Computed values

When an atomic H overlayer on the mixed Si–Ti-terminated (210) facet of TiSi (axes b < c < a, 10.3 H atoms/nm²) is calculated with rev-vdW-DF2 (remark: this method missed its lab check on pure metals), the average adsorption energy per H atom with respect to ½ H2(g), negative for exothermic adsorption is -0.13 eV.